Simulation summary

Pa3N4Se (P4/mmm) / r2SCAN / Im ε_inter at ħω = 3 eV: 10 / Im ε_inter at ħω = 5 eV: 8.8